DFT results

According to r2SCAN+rVV10, the (11̄1) surface of triclinic C₁₂H₁₀Cl₃N₂Sb in P1̄ (top layer H (out of CH₂), then HCl, H, H, a half layer of C₄H₂, C₂Cl, CH (out of CH₂) and C) has a theoretical surface band gap of 1.95 eV. According to DFT (r2SCAN), the (111) surface of orthorhombic yttrium copper oxide (Y₂CuO₄) in Cmce (top layer a half layer of O, then 2 Y) has a theoretical surface band gap of 0.31 eV. According to DFT (r2SCAN), the (010) surface of monoclinic K(H₂SO₄)(HSO₄) in P2₁/c (top layer O, then a half layer of S₂O₄, H, H, O and HO) has a theoretical surface band gap of 6.23 eV. According to r2SCAN+U+rVV10, the (001) surface of orthorhombic Mn(OH)Cl in Pnma (top layer H, then Cl) has a theoretical surface band gap of 3.80 eV. According to DFT (r2SCAN), the (001) surface of WO3 in P212121 (ending in O over WO2) has a theoretical surface band gap of 1.33 eV. According to r2SCAN+rVV10, the (100) surface of MgCd3Se4 in P-43m (ending in half a plane of Cd over 2 Se) has a theoretical surface band gap of 1.55 eV. According to DFT (r2SCAN), the (001) surface of tetragonal silver bismuth copper fluoride (AgBiCu₂F₈) in I422 (top layer a half layer of Cu, then 4 F) has a theoretical surface band gap of 1.52 eV. According to r2SCAN+rVV10, the (100) surface of Cu3In3SiSe8 in P-4 (ending in half a plane of CuIn2 over 2 Se) has a theoretical surface band gap of 0.69 eV. According to DFT (r2SCAN), the (001) surface of monoclinic copper gold selenide (CuAuSe₄) in P2₁/m (top layer Se, then Cu) has a theoretical surface band gap of 0.11 eV. At the r2SCAN+rVV10 level, the (110) surface of orthorhombic Ba₄GeSiS₈ in Pmc2₁ (top layer 2 S (out of Ba₂GeSiS₄), then Ba₂GeSiS₂ (out of Ba₂GeSiS₄) and 3 S) shows a theoretical surface band gap of 1.98 eV. According to DFT (r2SCAN), the (110) surface of orthorhombic La₅Si₃N₉ in Cmce (top layer a half layer of La₄N₄, then La) has a theoretical surface band gap of 1.61 eV. At the r2SCAN+rVV10 level, the (011) surface of orthorhombic CuHgSCl in Pmma (top layer Cl, then HgS₂) shows a theoretical surface band gap of 1.01 eV.